Computed values

RPBE//rev-vdW-DF2 gives the reaction MoHCp(CO)3* + O* → MoH(cyclo[CCHCHCHCH])(CO)3* + OH* on Mo(110) (remark: this method puts whole depositions too far uphill) a ΔE_rxn (species adsorbed separately) of 1.31 eV.

PBEsol + harmonic transition-state theory on rescaled r2SCAN geometries and vibrations gives carbon hopping between interstitial positions in platinum in No. 225 (exposed to CH₄ and H₂ at 1 bar each, extrapolated from infinite dilution, ignoring compound formation) (remark: the same calculation in r2SCAN missed its lab check on diffusivities; run without spin, though r2SCAN would give the crystal moments) a log₁₀[Φ/(atoms m⁻¹ s⁻¹)] at 100 °C of -24.7, a log₁₀[Φ/(atoms m⁻¹ s⁻¹)] at 400 °C of -1.2 and a log₁₀[Φ/(atoms m⁻¹ s⁻¹)] at 800 °C of 9.9.

scalar-relativistic ωB97M-V predicts that an isolated pair of neutral H and Te atoms (lowest electronic state found, relative to the separate atoms) (remark: not checked against measurements) has an E_int at R = 0.25 Å of 687.7 eV, an E_int at R = 0.3 Å of 463.5 eV, an E_int at R = 0.35 Å of 320.5 eV, an E_int at R = 0.4 Å of 227.5 eV, an E_int at R = 0.45 Å of 165.9 eV and an E_int at R = 0.5 Å of 123.9 eV.

DFT (PBEsol) gives vacancy-compensated Mg-doped Pca2₁ Hf₀.₅Zr₀.₅O₂, Mg on 3.12% of cation sites and vacancies on 1.56% of O sites (biaxially strained (0%) (111) film, one Zr₁₆Hf₁₅MgO₆₃ special quasi-random supercell, monodomain state, direction 1 the long axis and direction 3 the polar axis, with P measured from fluorite) (remark: not checked against measurements) an elastic stiffness C11 of 357 GPa, an elastic stiffness C22 of 375 GPa, an elastic stiffness C33 of 373 GPa, an elastic stiffness C23 of 126 GPa, an elastic stiffness C13 of 112 GPa and an elastic stiffness C12 of 140 GPa.

RPBE predicts that the asymmetric Σ3 (551̄)/(117) tilt boundary about [11̄0] in rock-salt-structured TiC (remark: not checked against measurements) has a grain boundary formation energy of 1.736 J m-2.

r2SCAN+rVV10 predicts that wurtzite-structure AlN alloyed with B at 16.7% cation-site occupancy, B atoms filling entire columns along c (Al₄₀B₈N₄₈ supercell, cell relaxed to zero stress, no domain walls) (remark: not checked against measurements) has an elastic stiffness C11 of 443 GPa, an elastic stiffness C12 of 152 GPa, an elastic stiffness C13 of 122 GPa, an elastic stiffness C33 of 388 GPa and an elastic stiffness C44 of 139 GPa.

rev-vdW-DF2 gives Al(C₂H₅)(CH₃O)* on Al-terminated Al₃Ta(110) (remark: this method missed its lab check) a formation energy taking Al(s), CH₄(g), H₂O(g) and H₂(g) as the reference states of 0.28 eV.

r2SCAN+rVV10 with HSE06 band edges gives Ru on Zn's site in ZnTe in F-43m a lowest charge state that is stable of -1 e.